First-principles data

Calculations on sodium yttrium neptunium selenide (Na3Y2NpSe6) in C2/m with r²SCAN+rVV10 yield a hole mass along the b-axis of 1.7 m_e and a mh* along a of 4.3 m_e.